Q: What does r2SCAN give for cubic Ti$_3$MoN$_4$ in I$\bar{4}$3m, cubic?
A: The net magnetic moment μ is 0.00 μB per atom.

Task: estimate the r²SCAN+rVV10 result for rhombohedral lead fluorosilicate in R$\bar{3}$m, rhombohedral.
Answer: incompressibility 81 GPa

Task: estimate the r2SCAN result for LaPS4 in I41/acd.
Answer: incompressibility 36 GPa

Task: estimate the r2SCAN result for Li6Pt2Cu in R-3m.
Answer: ΔH$_f$ -0.39 eV/atom

Task: estimate the r2SCAN result for the (11$\bar{2}$0) facet of hexagonal ScHfVMo$_3$C$_6$ in P$\bar{6}$c2, hexagonal.
Answer: surface energy γ 2.63 J/m2

Task: estimate the HSE06 result for trigonal Li$_{15}$CuAl$_{16}$O$_{32}$ in P3m1, trigonal.
Answer: volumetric mass density 3.51 g/cm³ and E$_{compound}$ − E$_{competing}$ phases 30 meV atom⁻¹

Q: What does r2SCAN give for hexagonal Mo$_2$In$_2$C in P6$_3$/mmc, hexagonal?
A: The calculated electronic band gap is 0.00 eV.

Task: estimate the r²SCAN+rVV10 result for the (311) facet of K8PdI6 in #225.
Answer: surface energy γ 0.23 J/m2

Task: estimate the r2SCAN result for the (30-2) surface of ZnHf6N3 in P21/m.
Answer: WF 3.63 eV

Q: What does r2SCAN give for rhombohedral LiV$_3$O$_4$ in R$\bar{3}$m, rhombohedral?
A: The net magnetic moment μ is 0.00 μB per atom.

Task: estimate the r2SCAN result for hexagonal LaZn$_3$N$_3$ in P6$_3$/mmc, hexagonal.
Answer: mean atomic volume 13.3 Å³ per atom

Q: What does PBEsol against the same mixture relaxed again give for Ca3MgSe4 in Pm-3m (compare: mixture)?
A: The E(compound) − E(competing-phase mixture) in PBEsol is 37 meV atom⁻¹.